{"compound": "ordered ZnS0.8Te0.2", "space_group": "R3m", "method": "PET-MAD-S 1.6 (machine-learned potential)", "heat of formation [eV atom⁻¹]": -0.89}
{"compound": "Ga4Te2SeS", "system": "sheet", "method": "LDA", "length of lattice vector a [Å]": 3.833, "lattice constant b [Å]": 6.582, "mean NN distance [Å]": 2.442, "thickness excluding van der Waals radii [Å]": 5.122, "shortest Te nearest-neighbour distance [Å]": 2.602, "largest Te–ligand distance in the first coordination shell [Å]": 2.635}